Simulation summary

Formula & Symmetry & Method & Result \\
\hline
YZrNi2P2 & P6_3/mmc, no. 194 & phonons alone in r2SCAN, at 300 K & electron mean free path λ at 300 K (r2SCAN, with any SOC correction) 8.7 nm; resistivity due to electron-phonon scattering at 300 K 33.36 uOhm cm \\
TiTaTc2 & Fm-3m, no. 225 & the Boltzmann equation for a metal (on r2SCAN's electron-phonon coupling, with PBEsol's spin-orbit correction) & electron mean free path λ at 300 K (r2SCAN, with any SOC correction) 9.8 nm; phonon-limited electrical resistivity at 300 K (r2SCAN, including any spin-orbit correction) 9.98 uOhm cm; r2SCAN square-wire resistivity ρ (w = 8 nm, T = 300 K, any SOC correction included) 20.8 uOhm cm; Drude momentum relaxation time of electrons at 300 K in r2SCAN, with any spin-orbit coupling correction included 12.6 fs; maximum-to-minimum directional resistivity ratio from r2SCAN with any spin-orbit coupling correction 1.00; minimum over directions of the phonon-limited resistivity ρ at 300 K (r2SCAN, with SOC correction if any) 9.98 uOhm cm \\